{"compound": "unsupported 8-cation-layer Hf0.5Zr0.5O2 (011) slab cleaved from the monoclinic P21/c phase", "system": "alternating Hf and Zr planes, 1 HF adsorbed per 38 Å² cell on each surface", "method": "r2SCAN+rVV10", "remark": "not checked against measurements", "longitudinal surface stress along the 5.11 Å edge of the surface cell (negative if compressive) [N/m]": -1.79, "surface stress perpendicular to the 5.11 Å cell edge (tensile positive) [N/m]": 1.69, "magnitude of the surface stress f_xy (x along the 5.11 Å cell edge) [N/m]": 0.11}